Calculated properties

Q: What does r2SCAN+rVV10 give for the reaction HfCp(NMe2)3 → C11H22HfN3* + H* (by C-H scission; HfCp(NMe2)3 = (cyclopentadienyl)tris(dimethylamido)hafnium) at a full inhibitor layer of butyltrihydroxysilane (bound by Si(nBu)(OH)3 → SiC4H11O3* + ½ H2; 5.1 per nm²), less one molecule per cell, on Ru(0001) (clean surface) (supercell area of 1.57 nm²) (remark: an unconfirmed saddle; the reference layer relaxed to a lower form)?
A: The reacting C-H distance at the transition state is 1.91 Å, the reacting H-Ru distance at the transition state is 1.77 Å and the reacting C-Ru distance at the transition state is 3.39 Å.

Q: What does r2SCAN+rVV10 give for the reaction Ru(EtCp)2 → C14H17Ru* + H* (by C-H scission, on the surface's metal atoms; Ru(EtCp)2 = bis(ethylcyclopentadienyl)ruthenium) at a full inhibitor layer of (dimethylamino)trimethylsilane (bound by SiMe3(NMe2) → SiC3H9* + C2H6N*; 1.2 per nm²) on W(110)-(2×1)-O (0.5 ML, threefold hollow sites) (supercell area of 1.70 nm²)?
A: The reacting C-H distance at the transition state is 1.49 Å, the reacting H-W distance at the transition state is 1.85 Å and the reacting C-W distance at the transition state is 2.32 Å.

Task: estimate the r2SCAN+rVV10 result for the reaction Ru(EtCp)2 → C14H17Ru* + H* (by C-H scission; Ru(EtCp)2 = bis(ethylcyclopentadienyl)ruthenium) at a full inhibitor layer of butylsilane (bound by SiH3(nBu) → SiC4H11* + ½ H2; 6.1 per nm²), less one molecule per cell, on bare Cu(111) (1.48 nm² cell) (remark: an unconfirmed saddle).
Answer: reacting C-H distance at the transition state 1.81 Å, reacting H-Cu distance at the transition state 1.59 Å and reacting C-Cu distance at the transition state 2.30 Å